Calculated properties

DFT (PBEsol) gives the band of the symmetric Ge-H stretch of GeH3 bonded to Ge (one mode per cell) at the reacting site after the step GeH4(g) → GeH3* + H* (at the two atoms of one dimer (bare Si and bare Ge)) on (2×1) Si(001) with H termination everywhere else (2.4 nm² cell) (remark: the product may have lower forms) a harmonic frequency of 2062 cm^-1.

HSE06 at r²SCAN's lattice predicts that Na in an interstitial position complexed with B incorporated on the Si sublattice in alpha-quartz silicon dioxide (charge 0, C1 symmetry, local vibrational mode: the 3rd highest of 3, in a phonon gap) (remark: its lab check passed, but had no case like this; may lie within the host's longitudinal optical band) has a harmonic vibrational frequency of 912 cm^-1.